Computed values

When a Cl-on-Te substitution (Cl_Te) (site 1 of 5) in Cd1 Hg5 Se1 Te5 in P1 (substituted fraction x = 1/10) is calculated with HSE06, the calculated E_gap (HOMO-LUMO) is 0.000 eV. When a S-on-Se substitution (S_Se) (6-fold site) in As4 Se3 in R-3m (substituted fraction x = 1/21) is calculated with rVV10, the calculated E_gap (HOMO-LUMO) is 0.000 eV. When L12 Pd₃Sn in Pm-3m is calculated with r2SCAN+rVV10, the calculated E_gap (HOMO-LUMO) is 0.000 eV. When Ge8 Si1 Sn3 in Pmm2 is calculated with HSE06, the calculated E_gap (HOMO-LUMO) is 0.022 eV. We ran GGA-PBEsol on a Cl-on-S substitution (Cl_S) (site 7 of 7) in Mg3 Pb5 S7 Se1 in Cm (substituted fraction x = 1/21) and found that its calculated E_gap (HOMO-LUMO) is 0.000 eV. We ran r²SCAN on a neutral Si vacancy (site 7 of 14) in GeSi7 in R3m (48-atom cell) and found that its calculated E_gap (HOMO-LUMO) is 0.000 eV. When a Pb-on-W substitution (Pb_W) in tetragonal BaWO₄ (25% Pb doping) is calculated with DSH, the calculated E_gap (HOMO-LUMO) is 4.074 eV, the net spin magnetic moment per cell is 2 Bohr magnetons and the largest single-site spin moment (m_max) is 0.879 Bohr magnetons. We ran GW (G0W0@r2SCAN) on a Mn-on-As substitution (Mn_As) (6-fold site) in As2 Se3 in C2/m (substituted fraction x = 1/12) and found that its calculated E_gap (HOMO-LUMO) is 0.503 eV. We ran HSE06 on a neutral vacant Ge site (Vac_Ge) (site 1 of 2) in Ge2 O8 Ta1 Y1 in I-4m2 (36-atom supercell) and found that its calculated E_gap (HOMO-LUMO) is 2.563 eV, its net spin magnetic moment per cell is 4 Bohr magnetons and its largest single-site spin moment (m_max) is 0.716 Bohr magnetons. When a P-on-O substitution (P_O) (site 4 of 4) in Ca1 Cu1 O8 W2 in P-1 (substituted fraction x = 1/32) is calculated with HSE06, the calculated E_gap (HOMO-LUMO) is 1.749 eV, the net spin magnetic moment per cell is 3 Bohr magnetons and the largest single-site spin moment (m_max) is 0.773 Bohr magnetons. When Cu1 F6 Pt1 in P-1 is calculated with HSE06, the calculated E_gap (HOMO-LUMO) is 3.574 eV and the largest single-site spin moment (m_max) is 0.854 Bohr magnetons. When a Te-on-Sb substitution (Te_Sb) (site 5 of 7) in Ga5 In2 Sb7 in P1 (substituted fraction x = 1/14) is calculated with GGA-PBEsol, the calculated E_gap (HOMO-LUMO) is 0.000 eV. We ran GGA-PBEsol on Co1 Ge1 Mn1 Ti1 in F-43m and found that its calculated E_gap (HOMO-LUMO) is 0.080 eV. We ran GGA-PBEsol on a Tc-on-Ru substitution (Tc_Ru) in C54 RuAl₂ (substituted fraction x = 1/8) and found that its calculated E_gap (HOMO-LUMO) is 0.000 eV. We ran LDA on a neutral vacant P site (Vac_P) (site 1 of 8) in ordered Ga₀.₈₇₅Al₀.₁₂₅P in R3m (48-atom supercell) and found that its calculated E_gap (HOMO-LUMO) is 0.000 eV. When a Ta-on-U substitution (Ta_U) in Ba2 Mn1 O6 U1 in Fm-3m (substituted fraction x = 1/4) is calculated with HSE06, the calculated E_gap (HOMO-LUMO) is 0.513 eV, the net spin magnetic moment per cell is 19 Bohr magnetons and the largest single-site spin moment (m_max) is 3.832 Bohr magnetons.